Computed values

A (101)-oriented surface of BiGa3(NO2)4(NO3)16 in I-4, #82 was studied in r2SCAN+rVV10 (remark: may be polar), where its surface formation energy equals 0.28 J/m².

Within DFT-r2SCAN, KAu2Cd4 in P4_2/mnm, #136 is found to have a magnetization M of 0.00 Bohr magnetons per atom.

Within DFT-r2SCAN, a (221)-oriented surface of Nb6GaSn in Pm-3, #200 is found to have an electron work function of 3.91 eV.

Within DFT-r2SCAN, La2Mg3Sn4 in Cmce, #64 is found to have a shear modulus G of 28 GPa and a Young's modulus E of 72 GPa.

Mo3S7Cl4 in P2_1/c, #14 was studied in r2SCAN+rVV10, where its formation energy per atom equals -0.87 eV/atom.

Within r2SCAN+U, Gd2Ru2O7 in Fd-3m, #227 is found to have a mean atomic volume of 12.2 Å3/atom.

Within DFT-r2SCAN, Sc4Ag3In in R-3m, #166 is found to have a formation energy per atom of -0.34 eV/atom.

Within DFT-PBEsol, ZrMoN in P4/nmm, #129 is found to have a ⟨γ⟩_Wulff of 1.94 J/m², a percentage area of the main crystallographic form in the equilibrium habit of 55 %, a particle flatness (Wulff model) of 1.36, a particle elongation (Gibbs–Wulff construction) of 1, an equilibrium crystal shape (ECS) sphericity Ψ of 0.81 and an E_f of a 5 nm nanoparticle of -1.026 eV/atom.

MgV4O10 in P-1, #2 was studied in DFT-r2SCAN, where its mean atomic volume equals 12.1 Å3/atom.

Within DFT-r2SCAN, a (010)-oriented surface of Sr2Zn3O5 in Immm, #71 is found to have an ionisation energy of 4.40 eV.

Within DFT-r2SCAN, Ti3AlN in Cmcm, #63 is found to have a mean atomic volume of 13.8 Å3/atom.

cubic BaTiO3 was studied in DFT-HSE06, where its calculated lowest direct bandgap equals 3.33 eV, its calculated band gap with SOC equals 3.24 eV, its density equals 6.16 g/cm³ and its E_compound − E_competing phases equals 12 meV atom⁻¹. In experiments on it, the band gap is 3.41 eV (thermal gap from high-temperature equilibrium conductivity (above 600 C), conductivity minimum vs PO2) and the density is 6 g/cm³ (cubic perovskite, approximate).